Calculated properties

Within vdW-DF2, Si(CH3)3Cl(ads) on clean Rh(111) (coverage 1.01 per nm², reacted: split into SiC2H6 (on Rh), CH3 (on Rh) and Cl (on Rh), 1 Si-C and 1 Si-Cl bonds opened) (remark: the same calculation in r2SCAN+rVV10 missed its lab check; other products may be lower) is found to have a reactive adsorption energy from the gas (negative if exothermic) of -0.48 eV.